crystal; space group; system; method; remark; density of states within about 0.2 eV of the Fermi energy [states/eV per atom]
Al6CuIr2Ni; Amm2, orthorhombic; 5 GPa; WC; -; 0.329
Rh4Y3Zr; P4/mmm, tetragonal; -; GGA-PBEsol; doubtful: the k-mesh, or the interpolation on it, may be too coarse; 0.517